Computed values

monoclinic hafnium oxide, In–Cu defect pair (In$_{\mathrm{Hf}}$–Cu$_{\mathrm{i}}$), charge -1, spin 1/2, about C1 symmetry, nucleus: Hf with 7 O at 2.04 to 2.28 Å, 4.36 Å from the atom with the most spin / PBEsol on HSE06 geometries (remark: hardly checked against measurements for such a metal; this charge is never the stable one; the orbital term is left out, and may be large; the isotropic part lacks core polarization) / isotropic ¹⁷⁷Hf hyperfine coupling a 44.3 MHz / axial ¹⁷⁷Hf hyperfine coupling b (A∥ = a + 2b) 1.30 MHz
ordered Hf$_{0.5}$Zr$_{0.5}$O$_{2}$ [Pc, no. 7], Ga–Ta defect pair (Ga$_{\mathrm{Hf}}$–Ta$_{\mathrm{Hf}}$), polar orthorhombic phase, Hf and Zr in alternate (001) planes, charge -1, spin 1/2, about C1 symmetry, nucleus: Hf with 7 O at 2.04 to 2.26 Å, 3.77 Å from the atom with the most spin / PBEsol on HSE06 geometries (remark: hardly checked against measurements for such a metal; the isotropic part lacks core polarization) / isotropic ¹⁷⁷Hf hyperfine coupling a 2.88 MHz / axial ¹⁷⁷Hf hyperfine coupling b (A∥ = a + 2b) 0.55 MHz